Computed values

gaseous SiH3(OCH2CF3), name: (2,2,2-trifluoroethoxy)silane
functional: ωB97X-D3(BJ)
Si Hirshfeld charge: 0.39 e
partial charge (Hirshfeld) per terminal H on the central Si: -0.07 e
Hirshfeld charge on the 2,2,2-trifluoroethoxo ligand: -0.17 e